Compound; Symmetry; Theory; Formation energy from the elements [eV atom⁻¹]
InGa2AlAs4; C2/m; r²SCAN; -0.1
CaGe2Rh2Sr; P4mm; r²SCAN; -0.8
Li2Zn3; P-3m1; HSE; 0.1
NaCdIrH6; F-43m; RPA@r2SCAN; -0.2